First-principles data

monoclinic La<sub>4</sub>CSeS<sub>2</sub> (No. 10) was studied in LAK (remark: doubtful: it includes the strain energy of another functional's geometry), where its ΔE<sub>f</sub> equals -1.82 eV atom⁻¹.

rhombohedral CaYB<sub>2</sub>O<sub>6</sub> (No. 148) was studied in HSE06, where its wavenumber of the lowest-lying optical phonon at the Brillouin zone centre (negative if imaginary) equals 113.3 cm^-1.

Within LDA, cubic PtNiAl<sub>2</sub> intermetallic (No. 225) is found to have a ΔE<sub>f</sub> of -0.85 eV atom⁻¹.

orthorhombic Tl<sub>2</sub>Au<sub>2</sub>Se<sub>3</sub>S (No. 38) was studied in HISS (remark: doubtful), where its calculated smallest valence-to-conduction band gap at the same k-point equals 1.517 eV.

trigonal Ti<sub>3</sub>Ta<sub>3</sub>Al<sub>2</sub>C<sub>4</sub> (titanium tantalum aluminum carbide) (No. 156) was studied in PBEsol, where its ΔE<sub>f</sub> equals -0.77 eV atom⁻¹.

Within HSE06+D3, Au2N2C2SO (Pm) is found to have a maximum first-shell S–neighbour separation r<sub>max</sub> of 1.555 Å.

InB3AsBi3 (Amm2) was studied in HISS, where its calculated bandgap energy equals 0.23 eV.

Within rMGGAC, CsLi2P (R-3m) is found to have an effective mass of electrons of 0.37 mₑ.

cubic LiAgSe (lithium silver selenide) (No. 216) (in the LiAgTe lattice) was studied in MACE-MPA-0 (machine-learned potential), where its wavenumber of the lowest-lying optical phonon at the Brillouin zone centre (negative if imaginary) equals 25.75 cm^-1.

Within PBEsol+SOC, orthorhombic Ir<sub>2</sub>RhAl<sub>3</sub> intermetallic (No. 65) ((001) biaxial strain, ε = +1%) is found to have a calculated bandgap energy of 0.00 eV.

Within r2SCAN+rVV10, tetragonal Nb<sub>2</sub>S (niobium sulfide) (No. 129) (+2% strain applied along the [110] axis) is found to have an average DOS within approximately ±0.2 eV of the Fermi level of 0.622 states/eV per atom, an E(ε) − E(0) of 5.655 meV/atom and a uniaxial tensile stress (negative in compression) of 5.238 GPa.

Within r²SCAN, monoclinic CsKH<sub>2</sub>S<sub>2</sub> (No. 6) ((100) biaxial strain, ε = -2%) (remark: without LO-TO splitting) is found to have an ω<sub>max</sub>(Γ) of 2660 cm^-1.

Within r²SCAN, Cu2CdSiS4 (Pmn21) (+1.5% uniaxial strain along [010], other dimensions held) is found to have a static relative permittivity of 9.3.

Within HSE06, orthorhombic Rh<sub>5</sub>Al<sub>3</sub> intermetallic (No. 65) is found to have a θ<sub>D</sub> from the mean sound velocity of 471.9 K.

T-yttrium niobate (-0.75% strain applied along the [001] axis) was studied in PBEsol, where its wavenumber of the lowest-lying optical phonon at the Brillouin zone centre (negative if imaginary) equals 104.8 cm^-1, its average high-frequency dielectric constant equals 4.882, its mean long-wavelength refractive index equals 2.210 and its birefringence (n<sub>e</sub> − n<sub>o</sub>) equals -0.069.

Within WC, 9R-barium ruthenate (No. 166) (+0.8% strain applied along the [0001] axis) is found to have an average DOS within approximately ±0.4 eV of the Fermi level of 0.596 states/eV per atom.